DFT-LDA gives COS (#160) ((10-10) biaxial strain, ε = +2%) (remark: doubtful) a hole conductivity effective mass (directional harmonic mean) of 2.964 m_e. r2SCAN meta-GGA gives ordered CdSe<sub>0.125</sub>Te<sub>0.875</sub> (#25) a D<sub>calc</sub> of 5.645 g/cm3, a mean NN distance of 2.793 Å, an a-axis length of 4.607 Å, a cell parameter along the b axis of 9.210 Å, a c of 12.97 Å and a mean bond length between the Cd site and its 4 nearest neighbours of 2.818 Å. HSE06 hybrid DFT predicts that In5AlP4As2 (P3m1) (+3% biaxial strain in the (11-20) plane, other dimensions held) has a mean NN distance of 2.570 Å, a shortest In–neighbor distance in the first coordination shell of 2.593 Å and a distance from In to its farthest first-shell neighbor of 2.702 Å. HSE06 hybrid DFT predicts that SrRhO<sub>6</sub>Br (#149) has a theoretical E<sub>g</sub>^dir of 2.918 eV and a hole conductivity effective mass (directional harmonic mean) of 3.060 m_e. HSE06+D3(BJ) gives C<sub>22</sub>H<sub>14</sub>N<sub>2</sub> (#14) (under 2 GPa) a lowest optical-branch frequency at the BZ center (negative for an imaginary mode) of 49.46 1/cm. PET-OMat-S (machine-learned potential) predicts that TiRu<sub>4</sub>Al<sub>3</sub> (#123) has a formation energy from the elements of -0.70 eV atom⁻¹. RPA@r2SCAN predicts that AlB<sub>2</sub>N<sub>2</sub>As (#156) has a formation energy from the elements of -0.44 eV atom⁻¹. AM05 gives NbAg (#123) an electronic density of states near the Fermi level (within about 0.2 eV) of 0.899 states/eV per atom and a mean Fermi speed of 5.521 10⁵ m/s. BEEF-vdW predicts that Ru<sub>2</sub>Co<sub>2</sub>Al<sub>7</sub> (#12) has a formation energy from the elements of -0.46 eV atom⁻¹. rVV10 predicts that C<sub>9</sub>H<sub>7</sub>P<sub>3</sub> (#2) has a D<sub>calc</sub> of 1.404 g/cm3, a mean NN distance of 1.244 Å, an a-axis length of 3.999 Å, a cell parameter along the b axis of 9.309 Å, a c of 13.50 Å and a mean first-shell distance at the P site of 1.717 Å. optPBE-vdW gives ZnAl<sub>2</sub>SiN<sub>4</sub> (#121) (lattice parameters set to ZnAl<sub>2</sub>GeN<sub>4</sub> values) an elastic modulus C<sub>33</sub> of 253.9 GPa, an elastic modulus C<sub>44</sub> of 161.7 GPa, a Poisson's ratio ν<sub>H</sub> in the Hill approximation of 0.198, an aggregate compressional wave velocity V<sub>P</sub> of 9.063 km s⁻¹, an aggregate shear-wave velocity V<sub>S</sub> of 5.561 km s⁻¹ and a Debye temperature (elastic) of 816.2 K. DFT (PBEsol) predicts that Gd<sub>3</sub>Sn<sub>7</sub> (#65) has a formation energy from the elements of -0.66 eV atom⁻¹. r2SCAN meta-GGA gives Mn<sub>2</sub>CoSi<sub>3</sub> (#65) (remark: not the ground state) a volume of 13.4 Å^3/atom. SevenNet-0 (machine-learned potential) gives CrV<sub>2</sub>WN<sub>4</sub> (#156) (14% unlike-species pairs, P3m1 ordering) a formation energy from the elements of -0.71 eV atom⁻¹. HSE06+D3(BJ) predicts that TaMoReSe<sub>6</sub> (#8) (under +1.5% shear between [001] and [010]) has a theoretical electronic band gap of 0.99 eV. DFT (PBEsol) predicts that CoCu<sub>11</sub> (#12) ((010) biaxial strain, ε = +1.5%) has a volume of 11.4 Å^3/atom.